formula, space group, theory, remark, bulk modulus [GPa]
SrReF6, Fm-3m, SevenNet-0+D3(BJ) (machine-learned potential), -, 62
MgCu2SiS2Te2, Fmm2, MACE-MPA-0 (machine-learned potential), -, 50
BaZn2Sb2, P4/nmm, PET-OMat-S (machine-learned potential), -, 44
MgCu5, C2/m, PET-OMAD-S (machine-learned potential), -, 117
ordered MgZr0.5Ti0.5O3, No. 14, PBEsol, -, 180
FeCo3Ga2, No. 164, PBEsol, -, 210
Hf2NiZnN, No. 129, PBEsol, -, 188
Li2BaAsP, Fmm2, r²SCAN, -, 44
MnAuSe4, No. 10, PET-OMat-S (machine-learned potential), -, 28
Ti2TaFe, P4/mmm, PET-OMat-S (machine-learned potential), -, 157
AgBS2, No. 4, PET-OMat-S (machine-learned potential), -, 25
ordered CuBSTe0.5Se0.5, No. 5, HSE03+SOC, -, 91
TaWS3Se, No. 6, rVV10, -, 55
Hg2OS, No. 122, PBEsol, -, 75
Sr2YAgSe4, No. 10, PET-OMAD-S (machine-learned potential), -, 53
W2TiSiC4, No. 156, PBEsol, -, 219
In4HgTe3, No. 13, PBEsol, -, 40
Ta4Pd, P-1, r²SCAN, -, 207
Pd8Au3, No. 12, EAM (force field), -, 180
FrNa2SbS4, No. 121, PBEsol, -, 21
Ba6Zn2HgIn3, No. 71, MACE-MPA-0 (machine-learned potential), -, 26
MnNiSn, P63/mmc, PET-OMat-S (machine-learned potential), -, 100
Ag3Sn, No. 194, MACE-MPA-0 (machine-learned potential), -, 61
Sc4AsTe4, No. 12, PBEsol, -, 54
WRu2Al, No. 225, PBEsol, -, 280
Hf5VRu4, No. 123, PBEsol, not the ground state; doubtful, 195
RuNi5, No. 59, PBEsol, -, 235
HfZrTi2As2, Cmcm, r²SCAN, -, 148
Ni6Zn2N, No. 225, PET-OMat-S (machine-learned potential), -, 176
AuCu3In, No. 74, PET-MAD-S 1.6 (machine-learned potential), -, 115
TaNb2WMo4, No. 10, PBEsol, -, 252
Fe5CoPd2Ni2, No. 123, PBEsol, -, 205